Crystal & System & Theory & Remark & Decimal log of the ratio of uptake rates on TiN(100) and on SiO$_{2}$ at 150 °C & Decimal log of the ratio of uptake rates on TiN(100) and on SiO$_{2}$ at 250 °C \\
\hline
bare TiN(100) surface versus an amorphous SiO$_{2}$ surface with 4.1 OH per nm² & initial uptake of RuO4 after the inhibitor butyl(dimethylamino)dimethylsilane (100 Pa; a full layer wherever it stays), at 10 Pa precursor & transition-state theory on rev-vdW-DF2//r2SCAN+rVV10 (no better than guessing on published processes) & this method missed its lab check on sticking probabilities; first steps on ideal surfaces, not a film's selectivity; one patch of a glass that a learned potential made; the slab has a lower form; this approach missed its lab check on selectivity; uptake on SiO2 may be too high; uptake on TiN(100) may be too high & 8.6 & 8.5 \\